Computed values

clean Au(111), etch step ClF3(g) → ClF2 (on 2 Au) + F (on 2 Au) (ClF3 breaking its Cl-F bond), 1.16 nm² surface cell / r²SCAN+rVV10 / zero-point correction to the reaction energy (from the separated reactants to the product): -0.04 eV
otherwise clean germanium (001)-(2×1) surface, reaction GaCH3* → Ga* + CH3* (decomposition of an adsorbed fragment; the group's CH3 moves to a surface Ge atom that is two bonds from its site) bridging the two atoms of one dimer (Ge and Ge), 2.56 nm² surface cell / r²SCAN+rVV10 (remark: the initial surface has a lower form; the surface rearranged as it relaxed) / zero-point correction to the reaction energy: 0.03 eV
bare cubic TaN(100), distorted, reaction MoO2Cl* → MoO2* + Cl* (further dissociation; following MoO2Cl2 → MoO2Cl* + Cl*; the grafted Mo is bonded to one N and one Ta of the surface), 1.54 nm² cell / r²SCAN+rVV10 (remark: its electronic state is in doubt; other bonds change too; the ideal slab's distortion is peculiar to this cell; the starting surface has a lower form) / zero-point correction to the reaction energy: 0.02 eV
Si(100)-(2×1), with one F on each dimer atom, etch step F(g) → F (on the site's own Sn), with none of the surface's bonds parted (the first reaction of F• near the Sn-Si back bond of (*Si)2SnF2; once the site has reacted with 1 F2; Sn in place of the reacting Si atom), 1.18 nm² cell / r²SCAN+rVV10 (remark: its electronic state is in doubt) / zero-point correction to the reaction energy (from the separated reactants to the product): 0.04 eV
fluorinated bixbyite Y2O3(111), with 3.1 bridging F per nm², etch step *YF + HF(g) → *YF-F + H (on 1 O), where F is shared with Y and Y (HF splitting its H-F bond), at a site with one Y that starts bonded to O at 2.21, O at 2.27, O at 2.30, O at 2.32, O at 2.34 and F at 2.40 Å, 1.94 nm² cell / r²SCAN+rVV10 / zero-point correction to the reaction energy (from the separated reactants to the product): 0.11 eV
clean (001) surface of AlAs in the c(4×4)β structure, reaction H2(g) → H* + H* (dissociative adsorption) at the two atoms of one dimer (bare As and bare As), mid-block dimer, 1.28 nm² periodic cell / r²SCAN+rVV10 (remark: other bonds change too) / zero-point correction to the reaction energy (from the separated reactants to the product): 0.13 eV
a-Si3N4 with 4.3 NH2/nm² and 4.3 NH/nm², etch step (*N)2(*NH)Si(NH2) + HF(g) + HF(g) → (*N)2SiF(NH2)···*NH2 + HF(g) (HF adding across the Si-N back bond (to *NH), with a second HF as the proton's relay), at the Si (initially N 1.71/1.71/1.81/1.85 Å), 1.16 nm² cell area / r²SCAN+rVV10 (remark: its edge-sharing tetrahedra may be unusually reactive; one patch of a glass that a learned potential made; one site of one small amorphous model; other bonds change too; the surface is metastable, as it has a lower form) / zero-point correction to the reaction energy (from the separated reactants to the separated products): 0.14 eV
clean Si0.5Ge0.5(001)-2×1, strained to the lattice of Si (−2.0%), reaction S (adatom) + Si (top layer) → S (top layer) + Si (adatom) (an adatom's exchange into the top layer), 2.36 nm² cell / r²SCAN+rVV10 (remark: one random arrangement of the alloy) / zero-point correction to the reaction energy: -0.02 eV
clean strained Si(001)-(2×1), ε∥ = +3.0%, reaction S (adatom) + Si (top layer) → S (top layer) + Si (adatom) (an adatom's exchange into the top layer), 2.51 nm² surface cell / r²SCAN+rVV10 (remark: a bare dimer is flat rather than buckled in some state; on this stretched face a flat dimer may be lower) / zero-point correction to the reaction energy: -0.04 eV
hydroxylated m-HfO2(001) surface with 7.6 nm⁻² of bridging OH, reaction O-H* + O-SiH3* → (O)2SiH2* + H2 (later ligand exchange; following O-H* + SiH3(NiPr2) → O-SiH3* + HNiPr2; the grafted Si is bonded to one O of the surface), 1.06 nm² supercell / r²SCAN+rVV10 (remark: may be largely strain) / zero-point correction to the reaction energy (to the separated products): -0.21 eV
Ta3N5 (amorphous), reaction Ta-N + HCl → Ta-Cl + H-N of one molecule with one Ta-N bond, breaking one 1.97 Å bond, chosen for its low saddle-point energy, between an attacked Ta with 5 N ligands and a leaving N linking 3 Ta at 100° and 135° to the bond / r²SCAN+rVV10 (remark: a learned potential made the glass; other bonds change too; the molecule falls apart with no barrier; the attacked bond doesn't fully break) / zero-point correction to the reaction energy (from the free gas and the empty glass): 0.18 eV
hydrogen-passivated germanium (111) surface outside the reaction site, reaction Br* + H* → HBr(g) (recombinative desorption) at two neighbouring top atoms (Ge-Br and Sn-H), 1.25 nm² surface cell / r²SCAN+rVV10 / zero-point correction to the reaction energy (to the separated products): -0.05 eV
amorphous SiO2 with 1.4 free OH per nm², etch step (*O)3Si(OH) + HF(g) + NH3(g) → (*O)2SiF(OH) + *OH + NH3(g) (HF breaking the Si-O back bond, with NH3 as the proton's relay), at the Si that starts bonded to O at 1.62, O at 1.63, O at 1.65 and O at 1.66 Å, whose 1.66 Å bond breaks, 1.45 nm² cell / r²SCAN+rVV10 (remark: one patch of a glass that a learned potential made; one site of one small amorphous model; other bonds change too; the surface is metastable, as it has a lower form) / zero-point correction to the reaction energy (from the separated reactants to the separated products): 0.12 eV
SnO2(110) (rutile, P4_2/mnm, clean surface), etch step *SnF2 + HF(g) → *SnF2-F + H (on 1 O) (HF splitting its H-F bond; once the site has reacted with 2 HF), 1.29 nm² surface cell / r²SCAN+rVV10 (remark: sensitive to the slab's thickness) / zero-point correction to the reaction energy (from the separated reactants to the product): 0.13 eV